Computed values

We ran DFT (PBEsol) on Ag2Zn2AlGaTe6 (P1) (remark: without LO-TO splitting) and found that its highest zone-center phonon frequency is 321 cm⁻¹. We ran DFT (PBEsol) on Sc2YN3 (Immm) (remark: without LO-TO splitting) and found that its highest zone-center phonon frequency is 547 cm⁻¹. When Pd5Hg (Cmmm) is calculated with r2SCAN meta-GGA (remark: without LO-TO splitting), the highest zone-center phonon frequency is 195 cm⁻¹. When VMnIrNi (Pmmm) (-2% uniaxial strain along [100]) is calculated with MACE-MPA-0 (machine-learned potential) (remark: without LO-TO splitting), the highest zone-center phonon frequency is 258 cm⁻¹.